## omeiite (OsAs2) (Pnnm), +0.5% biaxial strain in the (010) plane
GW (G0W0 from PBE) results
calculated band gap: 1.01 eV
experiment: unstrained OsAs2 (Pnnm): optical gap = 0.9 eV (298 K, approximate, diffuse reflectance)

## Rb2Ag2SiGeO6 (C2, No. 5)
PBEsol results
calculated band gap: 1.42 eV

## Ca2BiNbO6 (Amm2, No. 38), using the Sr2BiNbO6 cell parameters
r2SCAN results
mean electron mass: 1.15 m_e

## InAlO3 (P63/mmc, No. 194), +0.5% equibiaxial strain in (0001)
PBEsol results
remark: without LO-TO splitting
top optical phonon: 763 cm-1

## SnSi5C6 (P3m1, No. 156)
GFN1-xTB (tight binding) results
bulk modulus: 201 GPa

## HfO2 (P42/nmc), -1% biaxial strain in the (001) plane
PBE results
lattice constant a: 3.553 Å
lattice constant c: 5.252 Å
density: 10.54 g/cm³
mean distance to the nearest neighbour: 2.054 Å
shortest distance from O to its first shell of neighbours: 2.054 Å
longest distance from O to its first shell of neighbours: 2.054 Å
experiment: unstrained HfO2 (phase not stated): density = 10.2 g/cm³

## MgCd4Te5 (Imm2), +1.2% biaxial strain in the (010) plane
PBE results
longest distance from Cd to its first shell of neighbours: 2.886 Å
strain normal to the (010) plane: -1.015 %

## NbSiC2 (R3m, No. 160), uniaxial [1-100] strain of -1.5%
PBEsol results
lattice constant c: 16.62 Å
density: 5.002 g/cm³
mean distance to the nearest neighbour: 1.945 Å
shortest distance from Nb to its first shell of neighbours: 2.036 Å
longest distance from Nb to its first shell of neighbours: 2.158 Å
mean transverse strain: 0.366 %